First-principles data

Compound & Symmetry & System & Functional & Remark & Result \\
\hline
AgWNbTi & Pmmm & using the TiNbWRu cell parameters & TM & - & computed electronic band gap 0.00 eV \\
BiTlAg2Cl6 & R3 & - & r2SCAN meta-GGA & without LO-TO splitting & highest optical phonon frequency at Γ 252 cm^-1 \\
BeMg2Te3 & Cc & - & WC & - & computed electronic band gap 2.33 eV \\
In2Al2PAs3 & P-4m2 & +2% biaxial strain in the (110) plane, other dimensions held & HSE06 hybrid DFT & - & lowest zone-centre optic mode frequency (negative when imaginary) 61.92 cm^-1 \\
BeZn3Se4 & R3m & - & PBEsol+D3(BJ) & - & computed minimum direct band gap 1.525 eV \\
GaIn3SbAs3 & Amm2 & - & DFT-LDA & - & computed electronic band gap 0.00 eV \\
Ru2CaGeP & I4mm & - & MS-PBEl & - & N(E) within ~0.2 eV of EF 0.501 states/eV per atom \\
ZnSc6GeN8 & P-42m & - & DFT (PBEsol) & - & V/N 13.5 Å³ per atom \\
Al3Ga2IrSc3 & P-62m & - & SCAN & - & V/N 17.4 Å³ per atom \\
SnKH & P2_1/m & - & TASK & doubtful & mh* (harmonic average over directions) 0.870 mₑ \\
Ga2Ba3O6 & I4/mmm & - & TASK & - & mh* (harmonic average over directions) 1.212 mₑ \\
TiSiO4 & F-43m & +3% (001) biaxial strain & r2SCAN meta-GGA & - & mass density 1.865 g/cm^3; nearest-neighbor distance averaged over all atoms 1.657 Å; shortest Ti–neighbor distance in the first coordination shell 1.811 Å; longest Ti bond length in the first coordination shell 1.811 Å; strain perpendicular to the (001) plane -4.600 % \\